First-principles data

a Si dangling bond (backed by three Si) with added CH3 near the interface of SiO2 on Si0.75Ge0.25(001) strained to Si (Si0.75Ge0.25 side of interface 2, d = 0.8 Å) was studied in HISS (remark: one site in one model; the site was built around H, so may be tight; a lower structure may be missing; its depth differs with its charge; not checked against measurements), where its binding energy (positive if bound) relative to a free CH3 radical, charge 0 before and after equals 2.41 eV, its E_bind (> 0 for bound) with respect to free CH3•, E_F at VBM(Si0.75Ge0.25) equals 2.41 eV, its CH3 binding energy vs. the free radical, positive when bound, E_F at Si0.75Ge0.25 mid-gap equals 2.41 eV and its E_b (positive = bound) vs. free CH3 radical, E_F = E_CBM of Si0.75Ge0.25 equals 2.23 eV.